Calculated properties

Formula; Space group; Case; Functional; Remark; Result; expt.
Bi₂SSeTe; R3m; -; r2SCAN+D3(BJ)+SOC; doubtful: it includes the strain energy of another functional's geometry; energy of formation -0.24 eV per atom; -
Co₂PdPtSi₃Ge; Pm; -; MACE-MPA-0 (machine-learned potential); -; "shear modulus (Hill average) 72.43 GPa; Young's modulus (Hill average) 190.1 GPa; highest zone-centre vibration of the computed cell 344.7 cm⁻¹; energy of mixing from PtPdCo2Si4 and PtPdCo2Ge4 in the Pm structure 7.744 meV/atom"; -
Ge2NPO; Cc; (010) surface, 6.2 Å film; AM05; -; ionization potential 5.43 eV; -
WN; P6₃/mmc; neutral vacancy on the N sublattice (V_N), 32-atom cell; DFT (PBEsol); -; "mean outward shift of the defect site's first shell of neighbours -0.034 Å; largest shift of a host atom 0.037 Å"; -
In₃SbP₂; I4̄m2; -; PET-OMat-S (machine-learned potential); -; volume 29.6 Å³ per atom; -
BiP; R3m; (112̄0) surface plane, 8.1 Å film; PW91; doubtful: it includes the strain energy of another functional's geometry; surface energy 0.33 J/m²; -
Hf₂N₂O; I4/mmm; neutral vacancy on the Hf sublattice (V_Hf), 25-atom cell; r2SCAN meta-GGA; -; "mean outward shift of the defect site's first shell of neighbours 0.087 Å; largest shift of a host atom 0.107 Å"; -
MnInO₃; P6₃/mmc; substitutional Sn on the Mn site (Sn_Mn), 12.5% Sn; HSE06 hybrid DFT; not the ground state; "net spin moment of the cell 29 μB; largest spin moment on one atom 3.514 μB"; -
ordered Hf₀.₂₅Zr₀.₂₅Ti₀.₅O₂; P2; -; DFT (PBEsol); -; "mean electronic relative permittivity 5.357; long-wavelength refractive index (mean over directions) 2.314"; -
ordered AlP₀.₄As₀.₆; R3m; (112̄0) surface plane, 4.0 Å film; MACE-MPA-0+D3(BJ) (machine-learned potential); -; surface energy 0.89 J/m²; -
ordered PbZr₀.₅Ti₀.₅O₃; I4mm; neutral vacancy on the O sublattice (V_O) (next to 1 Zr), 30-atom cell, from the pure elements; r2SCAN meta-GGA; doubtful: it includes the strain energy of another functional's geometry; defect formation energy 5.57 eV; -
MnYAs₂; P4/nmm; (100) surface plane, 7.7 Å film; r2SCAN meta-GGA; -; net moment 0.65 μB per atom; -
NiTiGeSi; Pmn2₁; -; DFT (PBE); -; "lattice constant a 3.874 Å; lattice constant b 5.661 Å; lattice constant c 5.098 Å; density 6.158 g/cm³; mean distance to the nearest neighbour 2.434 Å; shortest distance between two atoms 2.347 Å"; -
WTaN₂; P3m1; (112̄0) surface plane, 6.1 Å film; r2SCAN meta-GGA; doubtful: the gap is so narrow that the bands may be crossed or inverted; computed band gap 0.03 eV; -
tetragonal WSi₂; I4/mmm; (001) surface plane, 15.6 Å film; MACE-MPA-0 (machine-learned potential); -; surface energy 2.23 J/m²; -
rutile HfO₂; P4₂/mnm; (100) surface plane, 12.0 Å film; PBE0@PBE; -; electron affinity 2.58 eV; HfO2 (phase not stated): electron affinity 2.5 eV